| formula | symmetry | case | method | remark | result |
|---|---|---|---|---|---|
| bixbyite indium sesquioxide | Ia-3 | gallium–vacancy complex (Ga_In–V_In), 6-fold O-coordinated In site (mean distance 2.19 Å) and 6-fold O-coordinated In site (mean distance 2.19 Å), total magnetic moment 1 μB for q = 0 and 0 μB for q = -1 | DD-r²SCAN | the host also self-traps holes; such barriers missed their lab check, and real ones can be far lower | Marcus hole-capture barrier, q = -1 0.22 eV |
| α-quartz silicon dioxide | - | silver at the silicon position (Ag_Si), total spin moment of 1 μB in the 0 charge state and 0 μB in the -1 charge state | DD-r²SCAN | a lower electronic state was found; one vibration describes it poorly; such barriers missed their lab check, and real ones can be far lower | Marcus hole-capture barrier, q = -1 0.51 eV |
| 4H-silicon carbide | - | titanium–hydrogen complex (Ti_Si–H_i), at a cubic (k) Si lattice site, total spin moment 0 μB in the +1 charge state and 1 μB in the 0 charge state | DD-r²SCAN | one charge is never the lowest (negative U); one vibration describes it poorly; such barriers missed their lab check, and real ones can be far lower | activation barrier for capture of an electron at charge +1, Marcus model 0.15 eV |
| monoclinic zirconium oxide | P21/c | arsenic at the oxygen position (As_O), O site, CN = 3 (Zr), d_avg = 2.09 Å, M = 1 μB (q = +6), 0 μB (q = +5), metastable at q = +5 | DFT-r2SCAN | it has rearranged away from the named sites; one charge is never the lowest (negative U); an unsure charge correction; the host also self-traps holes; from an extrapolated curve; such barriers missed their lab check, and real ones can be far lower | Marcus hole-capture barrier, q = +5 0.16 eV |
| wurtzite gallium(III) nitride | - | phosphorus–fluorine complex (P_N–F_i), total spin moment of 1 μB in the 0 charge state and 0 μB in the -1 charge state | DFT-r2SCAN | one charge is never the lowest (negative U); from an extrapolated curve; such barriers missed their lab check, and real ones can be far lower | activation barrier for capture of an electron at charge 0, Marcus model 0.35 eV; classical barrier for hole capture at charge state -1 (configuration-coordinate diagram) 0.03 eV; Marcus hole-capture barrier, q = -1 0.00 eV |
| monoclinic hafnium dioxide | P21/c | barium–fluorine complex (Ba_Hf–F_O), at the O site with 3 Hf neighbors (average distance 2.08 Å), spin moment 0 μB in the +1 charge state and 1 μB in the 0 charge state | HISS | a lower electronic state was found; one charge is never the lowest (negative U); the carrier changes its orbital on the way; such barriers missed their lab check, and real ones can be far lower | activation barrier for capture of an electron at charge +1, Marcus model 0.06 eV |
| β-gallia | C2/m | calcium–vacancy complex (Ca_Ga–V_O), Ga site: 4-fold O coordination, mean distance 1.84 Å, O site: 3-fold Ga coordination, mean distance 1.91 Å, net moment 2 μB (q = +3) and 1 μB (q = +2) | DFT-r2SCAN | one charge would lose its carrier to a band; from an extrapolated curve; such barriers missed their lab check, and real ones can be far lower | activation barrier for capture of an electron at charge +3, Marcus model 2.34 eV |
| c-silicon | - | zinc–copper complex (Zn_Si–Cu_i), total spin moment of 1 μB in the 0 charge state and 0 μB in the -1 charge state | DFT-r2SCAN | other motions may carry the capture; such barriers missed their lab check, and real ones can be far lower | Marcus hole-capture barrier, q = -1 0.18 eV |
| rutile SnO2 | P42/mnm | Mn on Sn's site, net spin 4 μB at charge +1 and 3 μB at charge 0 | DFT-HSE06 | the carrier changes its orbital on the way; from an extrapolated curve; such barriers missed their lab check, and real ones can be far lower | activation barrier for capture of an electron at charge +1, Marcus model 0.57 eV; classical barrier for hole capture at charge state 0 (configuration-coordinate diagram) 0.12 eV; Marcus hole-capture barrier, q = 0 0.13 eV |
| zinc-blende cadmium telluride | - | antimony at the cadmium position (Sb_Cd), total spin moment of 1 μB in the +2 charge state and 0 μB in the +1 charge state | DFT-r2SCAN | one charge would lose its carrier to a band; such barriers missed their lab check, and real ones can be far lower | activation barrier for capture of an electron at charge +2, Marcus model 1.83 eV; classical barrier for hole capture at charge state +1 (configuration-coordinate diagram) 0.16 eV; Marcus hole-capture barrier, q = +1 0.15 eV |
| ZB indium(III) phosphide | - | indium-on-phosphorus antisite defect (In_P), total spin moment of 3 μB in the +1 charge state and 2 μB in the 0 charge state | HISS | such barriers missed their lab check, and real ones can be far lower | activation barrier for capture of an electron at charge +1, Marcus model 0.33 eV; classical barrier for hole capture at charge state 0 (configuration-coordinate diagram) 0.39 eV; Marcus hole-capture barrier, q = 0 0.26 eV |
| rutile TiO2 | P42/mnm | Pd on Ti's site, net spin 0 μB at charge 0 and 1 μB at charge -1 | DD-r²SCAN | depends on the cell's size; such barriers missed their lab check, and real ones can be far lower | activation barrier for capture of an electron at charge 0, Marcus model 0.12 eV |
| boron nitride | F-43m | manganese at the boron position (Mn_B), total spin moment of 4 μB in the 0 charge state and 5 μB in the -1 charge state | HISS | the carrier changes its orbital on the way; such barriers missed their lab check, and real ones can be far lower | Marcus hole-capture barrier, q = -1 2.48 eV |
| IGZO | P2/m | aluminum–oxygen complex (Al_Ga–O_i), cation-ordered cell, M = 0 μB at charge +2, M = 1 μB at charge +1 | DD-r²SCAN | one vibration describes it poorly; the carrier changes its orbital on the way; from an extrapolated curve; such barriers missed their lab check, and real ones can be far lower | activation barrier for capture of an electron at charge +2, Marcus model 0.01 eV; Marcus hole-capture barrier, q = +1 0.54 eV |
| zircon-type hafnium orthosilicate | - | vanadium at the hafnium position, total spin moment of 1 μB in the 0 charge state and 2 μB in the -1 charge state | HISS | the carrier changes its orbital on the way; such barriers missed their lab check, and real ones can be far lower | Marcus hole-capture barrier, q = -1 0.33 eV |
| diamond-cubic germanium | Fd-3m | nitrogen–tin complex (N_Ge–Sn_Ge), total spin moment of 0 μB in the +1 charge state and 1 μB in the 0 charge state | HISS | such barriers missed their lab check, and real ones can be far lower | activation barrier for capture of an electron at charge +1, Marcus model 1.41 eV; classical barrier for hole capture at charge state 0 (configuration-coordinate diagram) 1.72 eV; Marcus hole-capture barrier, q = 0 2.20 eV |